SrCaSn2O6 (P4/mmm); LDA (remark: doubtful); hole conductivity effective mass (directional harmonic mean): 1.025 m₀